Simulation summary

r²SCAN+rVV10 predicts that the (101) surface of Li2SrBr4 in Pnma has a specific surface energy of 0.31 J/m2.

r2SCAN meta-GGA predicts that a (1 1 0)-oriented Co₁₀FeB₃ surface in Fm-3m, no. 225 has a specific surface energy of 2.58 J/m2.

r²SCAN+D4 predicts that a (1 0 -2)-oriented Sb₃AsTe₆ surface in P2₁/m, no. 11 has a specific surface energy of 0.15 J/m2.

r2SCAN meta-GGA predicts that a (0 1 0)-oriented Cd₃Se₂S surface in Cc, no. 9 has a specific surface energy of 0.39 J/m2.